With LAK on r²SCAN geometries, we obtain for InAlP2, P-4m2 phase, with 6.25% of P replaced by Se (1.4 × 10^21 cm^-3) (ordered alloy, neutral dopants in a periodic supercell, undoped r2SCAN lattice parameters, without SOC) (remark: not checked against measurements) an energy of the conduction valley at 0.21 of the way from Γ to Z relative to the band edge in the undoped host of 0.137 eV, a doping-induced change in the energy of the conduction valley at 0.21 of the way along Γ→Z relative to the CBM of 0.006 eV, a separation of the R conduction valley above the conduction band edge in the pristine host of 0.324 eV and a doping-induced change in the R conduction-valley energy relative to the CBM of -0.055 eV.

With TASK on r²SCAN geometries, we obtain for InAlP2, P-4m2 phase, with 6.25% of P replaced by S (1.4 × 10^21 cm^-3) (ordered alloy, neutral dopants in a periodic supercell, undoped r2SCAN lattice parameters, without SOC) (remark: not checked against measurements) an energy of the conduction valley at 0.21 of the way from Γ to Z relative to the band edge in the undoped host of 0.108 eV, a doping-induced change in the energy of the conduction valley at 0.21 of the way along Γ→Z relative to the CBM of -0.016 eV, a separation of the R conduction valley above the conduction band edge in the pristine host of 0.102 eV and a doping-induced change in the R conduction-valley energy relative to the CBM of -0.060 eV.